Simulation summary

Task: estimate the r²SCAN molecular dynamics result for the O primary knock-on atom (PKA) in IGZO (layered, Ga/Zn-ordered structure, axes b < a < c, bonded to 3 In and 1 Zn, 182-atom cell at 0 K, kicked about 3° off [010], 43° from pointing at a bonded neighbour, on a line that passes 0.2 Å from the O atom 3.3 Å ahead, one trajectory after a recoil of 14.3 eV) (remark: may be off, as a trajectory didn't conserve energy well; may depend on the k-points and the cell's size).
Answer: potential energy increase ΔU with respect to the ideal lattice after 28.71 fs 9.05 eV, potential energy increase ΔU with respect to the ideal lattice after 42.85 fs 10.79 eV, potential energy increase ΔU with respect to the ideal lattice after 62.14 fs 10.62 eV, potential energy increase ΔU with respect to the ideal lattice after 92.6 fs 11.27 eV, potential energy increase ΔU with respect to the ideal lattice after 142.03 fs 10.25 eV and potential energy increase ΔU with respect to the ideal lattice after 208.13 fs 9.76 eV